Simulation summary

Within r2SCAN, inverse Heusler Fe2CoSi is found to have a volume of 11 Å³/atom.
Within HSE06, Ag1 Bi1 Br5 Cl1 Fr2 (I4mm, #107) (remark: doubtful: it includes the strain energy of another functional's geometry) is found to have an energy of mixing from Fr2AgBiCl6 and Fr2AgBiBr6 in the Fm-3m structure of 2.104 meV/atom.
Within HSE06, Ba1 Ga2 Ge1 Mn1 (P4/mmm, #123) is found to have a lowest optical phonon at the zone centre (negative if imaginary) of 108.2 cm⁻¹.
ordered In0.5Ga0.5AlO3 (R-3, #148) (uniaxially strained by -1% along [0001]) was studied in HISS, where its theoretical smallest direct gap equals 6.386 eV.
Mo2Ag2Cu (I4mm) (+0.8% uniaxial strain along [001]) was studied in PBEsol, where its theoretical band gap equals 0.0 eV.
Within optB88-vdW, Al1 C1 Ti1 W1 (P-3m1, #164) is found to have a volume of 14 Å³/atom.
Zr2MnTi3Nb3Au3 (Cmm2) was studied in PET-OMat-S (machine-learned potential), where its shear modulus (Hill average) equals 37.18 GPa, its Young's modulus (Hill average) equals 101.1 GPa, its highest zone-centre vibration of the computed cell equals 237.1 cm⁻¹, its energy of mixing from MnTiNbAu and ZrTiNbAu in the P4mm structure equals 33.25 meV/atom, its Poisson's ratio (Hill average) equals 0.360 and its longitudinal speed of sound in a polycrystal equals 4.190 km/s.
Hg4 Mg3 S5 Se2 (R3m, #160) was studied in PBEsol, where its elastic constant C33 equals 84.38 GPa, its elastic constant C44 equals 13.17 GPa, its Poisson's ratio (Hill average) equals 0.372, its longitudinal speed of sound in a polycrystal equals 3.684 km/s, its transverse speed of sound in a polycrystal equals 1.663 km/s and its elastic Debye temperature equals 190.6 K.
MoN2 (P-6m2) (+2.25% biaxial strain in the (0001) plane) was studied in r2SCAN, where its strain normal to the (0001) plane equals -0.819 %.
Within r2SCAN, ordered BaSn0.5Ge0.5 (Amm2, #38) is found to have an energy of formation of -0.8 eV/atom.
MgCd2ZnTe4 (Cm) was studied in BEEF-vdW, where its energy of formation equals -0.6 eV/atom.
ZrC (zirconium carbide) (P6/mmm, #191) was studied in PBEsol, where its energy of formation equals -0.2 eV/atom. As measured, ZrC (Fm-3m) has a formation enthalpy of -45 kcal/mol (298 K).
Bi1 In3 O7 (Cmcm, #63) was studied in r2SCAN, where its energy of formation equals -1.4 eV/atom.
Within BEEF-vdW, Al3 W1 (Pmm2, #25) is found to have a volume of 15 Å³/atom.
Within r²SCAN+D3(BJ), Hf1 S6 Ti1 Zr1 (Cm, #8) is found to have a volume of 21 Å³/atom.
Within MACE-MPA-0 (machine-learned potential), B1 In1 N1 P1 (Pmc21, #26) is found to have an energy of formation of -0.1 eV/atom.
Ti2Ru3Al (P4/mmm) (+1.2% biaxial strain in the (001) plane) was studied in SevenNet-l3i5 (machine-learned potential), where its volume equals 15 Å³/atom.
In1 S1 Si1 Te2 (C2, #5) (at 0.5 gigapascals) was studied in r²SCAN+D3(BJ)-ATM, where its volume equals 28 Å³/atom.
F6 N1 O2 Pt1 (Cmmm, #65) was studied in TM, where its density of states within about 0.2 eV of the Fermi level equals 0.622 states/eV per atom, its spin polarisation near the Fermi level equals -85.38 % and its largest spin moment on one atom equals 0.474 μB.
Within PBEsol, GaO (gallium monoxide) (Immm, #71) (at 4 gigapascals) is found to have a volume of 13 Å³/atom.
Ba1 O8 Sb2 Sn1 (P-3m1, #164) was studied in SevenNet-0 (machine-learned potential), where its lowest optical phonon at the zone centre (negative if imaginary) equals -102.1 cm⁻¹.
Within SOGGA, SrMgSb (I4/mmm) (remark: without LO-TO splitting) is found to have a top optical phonon of 230 cm-1.
Within LDA, BaPbTi2O6 (P4mm) is found to have a volume of 12 Å³/atom.
NaCaLaF6 (P3) was studied in r2SCAN (remark: without LO-TO splitting), where its top optical phonon equals 407 cm-1.